1. tetragonal ScCo4Ge6 [I-42m]: r²SCAN 3d orbital population per Sc atom (occupied states) 1.8, scandium 3d band centre (filled states only, Fermi level at zero) -2.91 eV, 3d orbital population per Co atom (occupied states) 8.0, cobalt 3d band centre (filled states only, Fermi level at zero) -2.38 eV, 4s orbital population per Ge atom (occupied states) 1.5, germanium 4s band centre (filled states only, Fermi level at zero) -9.34 eV
2. orthorhombic Nb2Pd2Pt [Immm]: r²SCAN 4d orbital population per Nb atom (occupied states) 4.2, niobium 4d band centre (filled states only, Fermi level at zero) -2.58 eV, 4d orbital population per Pd atom (occupied states) 9.2, palladium 4d band centre (filled states only, Fermi level at zero) -3.53 eV, 5d orbital population per Pt atom (occupied states) 8.8, platinum 5d band centre (filled states only, Fermi level at zero) -4.06 eV
3. orthorhombic NaB13C2 [Imma]: r²SCAN 2p orbital population per B atom (occupied states) 2.3, 2p orbital population per C atom (occupied states) 3.5, barycentre of the filled part of the C 2p band referenced to the valence band edge Ev -4.43 eV
4. monoclinic RbLiCaBr4 [P2_1/m]: r2SCAN+rVV10 4p orbital population per Rb atom (occupied states) 6.0, barycentre of the filled part of the Rb 4p band referenced to the valence band edge Ev -9.34 eV, 4p orbital population per Br atom (occupied states) 5.7, barycentre of the filled part of the Br 4p band referenced to the valence band edge Ev -1.28 eV